{"compound": "TiSiO4 (titanium orthosilicate)", "space_group": "Cmmm, No. 65", "system": "+1.5% (001) biaxial strain", "method": "LDA", "distance from silicon to the furthest atom in its first coordination sphere [Å]": 1.826, "strain perpendicular to the (001) plane [%]": -0.820}
{"compound": "Ta2NbSi6", "space_group": "C222, No. 21", "system": "+2% (001) biaxial strain", "method": "r²SCAN", "distance from silicon to the furthest atom in its first coordination sphere [Å]": 2.905, "strain perpendicular to the (001) plane [%]": -0.653}
{"compound": "orthorhombic silicon(IV) sulfide", "system": "-1.5% axial strain in the [010] direction", "method": "PBE+D3(BJ)", "distance from silicon to the furthest atom in its first coordination sphere [Å]": 2.140, "mean lateral strain ε_lat [%]": 0.593}
{"compound": "C54-titanium disilicide", "method": "PBE", "distance from silicon to the furthest atom in its first coordination sphere [Å]": 2.800}
{"compound": "La2Si2O7 (lanthanum pyrosilicate)", "space_group": "P21/m, No. 11", "system": "+1.5% (001) biaxial strain", "method": "r²SCAN", "distance from silicon to the furthest atom in its first coordination sphere [Å]": 1.680}
{"compound": "PtNiSi2", "space_group": "Pmn21, No. 31", "system": "+1.5% (010) biaxial strain", "method": "PBEsol", "distance from silicon to the furthest atom in its first coordination sphere [Å]": 2.759, "strain perpendicular to the (010) plane [%]": -1.478}
{"compound": "PdNiSi2", "space_group": "Pmn21, No. 31", "method": "LDA", "distance from silicon to the furthest atom in its first coordination sphere [Å]": 2.690}
{"compound": "GeSi3C3Sn", "space_group": "Pmm2, No. 25", "system": "-3% axial strain in the [100] direction", "method": "PBE", "distance from silicon to the furthest atom in its first coordination sphere [Å]": 1.927, "mean lateral strain ε_lat [%]": 0.784}
{"compound": "NiSi (nickel monosilicide)", "space_group": "Pmmn, No. 59", "method": "PBE", "distance from silicon to the furthest atom in its first coordination sphere [Å]": 2.677}
{"compound": "PtPdSi2", "space_group": "Pmn21, No. 31", "system": "+1% axial strain in the [010] direction", "method": "PBE", "distance from silicon to the furthest atom in its first coordination sphere [Å]": 2.869, "mean lateral strain ε_lat [%]": -0.300}
{"compound": "SiSn", "space_group": "Cm, No. 8", "system": "-2% (010) biaxial strain", "method": "PBEsol", "distance from silicon to the furthest atom in its first coordination sphere [Å]": 2.649, "strain perpendicular to the (010) plane [%]": 1.444}
{"compound": "NbTi3Si4", "space_group": "Pmmm, No. 47", "system": "-1.5% (100) biaxial strain", "method": "PBE", "distance from silicon to the furthest atom in its first coordination sphere [Å]": 2.887, "strain perpendicular to the (100) plane [%]": 1.462}